First-principles data

| crystal | symmetry | system | method | remark | result |
|---|---|---|---|---|---|
| hydroxylated anatase TiO2(001), with 4.7 terminal OH per nm² | - | O atom (bonded to H and O; donating an H bond to O) of intact adsorbed H2O2, coverage 0.78 per nm² | r2SCAN ΔSCF on r2SCAN+rVV10 geometries | the real surface's full reconstruction is left out; less sure, as electrons probably drifted into a level that the hole pulls down | core-level O 1s binding energy (from the vacuum level of the adsorbate-free surface, calibrated to one measured line) 539.34 eV; core-level O 1s binding-energy shift (relative to the substrate's own line) 3.69 eV; final-state (screening) part of the O 1s shift (relative to the substrate's own line) 1.90 eV |
| the gas-phase abstraction W((CH3)3CN)2(N(CH3)2)2 + OH → W((CH3)3CN)2(CH3NCH2)(N(CH3)2) + H2O | - | - | PBE0-D3(BJ)//ωB97X-D3(BJ) | the same calculation in ωB97M-V missed its lab check on transition metals' reaction enthalpies | reaction enthalpy at 298 K -117.4 kJ/mol |
| amorphous In-Zn mixed oxide with a molar In-to-Zn ratio of 2:1 | - | O atom (neighbours Zn at 2.01 Å (which has 4 O), In at 2.03 Å (4 O), In at 2.17 Å (6 O), In at 2.23 Å (6 O); 3.92 Å from the defect) at an O vacancy (charge +2; the missing O was bonded to 3 In and 1 Zn; nearest metals In at 2.3 Å, Zn at 2.4 Å, In at 2.7 Å, In at 2.8 Å and In at 3.0 Å) | DFT-r2SCAN | not checked against measurements; a learned potential made the glass; includes a lasting rearrangement of the glass; without the cell's charged background, about 0.2 eV higher per unit of positive charge; with the core hole its sign may differ | initial-state O 1s binding-energy shift (relative to its element's mean in the defect-free film) 0.63 eV; initial-state O 1s binding-energy shift (relative to the same atom without the defect) 1.15 eV |
| amorphous In-Zn mixed oxide with a molar In-to-Zn ratio of 1:1 | - | O atom (bonded to 1 In and 2 Zn at 1.87 to 2.11 Å), pristine structure from quench run 5 | HSE06 on r2SCAN geometries | such values missed their lab check; a learned potential made the glass | quadrupole coupling C_Q of ¹⁷O 5.27 MHz |
| HfO2 on Si(001) | - | O atom (bonded to 1 Si at 1.63 Å and 1 Hf at 2.07 Å with an angle of 137°; 3.6 Å from the defect's centre; 0.9 Å into the amorphous HfO2 from the interface) at a Si dangling bond (backed by three Si) with added Cl (charge 0; at the interface) in a stack | HSE06 ΔSCF | atoms' shifts narrowly missed their lab check; one small model of the interface | core-level O 1s binding-energy shift (relative to the mean line inside the amorphous HfO2 without the defect) 0.35 eV |
| (111) surface of SrF2 | - | reaction Sr* + 2 F* + 2 NH3(g) → Sr vacancy + SrF2(NH3)2(g) at a top Sr atom (originally bonded to 7 F), surface area of 1.29 nm² per cell | r2SCAN+rVV10 | not checked against measurements | overall reaction energy per atom removed 5.11 eV |
| the reaction SiH3N(CH3)2* → N(CH3)2* + SiH3* on Ni/Si-terminated NiSi(111) precovered with 3.5 N(CH3)2 per nm² | - | 1.16 nm² cell | rev-vdW-DF2 | this method missed its lab check on clean surfaces' barriers; an adsorbed state may be short-lived; the barrier may be far too high, as the path may not begin at the reactant's lowest pose; the layer rearranges into a higher form than its reference, and a lower one may exist; getting through the layer probably has a higher barrier | activation barrier from the adsorbed reactant 0.75 eV |
| monoclinic HfO2 | P21/c | In on Hf's site next to Ta on Hf's site, charge -1, spin 1/2, about C1 symmetry, nucleus: Hf with 7 O at 2.05 to 2.25 Å, 3.43 Å from the atom with the most spin | DD-PBE0 on HSE06 geometries | hardly checked against measurements for such a metal; the isotropic part lacks core polarization | isotropic ¹⁷⁷Hf hyperfine coupling a 7.54 MHz; axial ¹⁷⁷Hf hyperfine coupling b (A∥ = a + 2b) 0.27 MHz |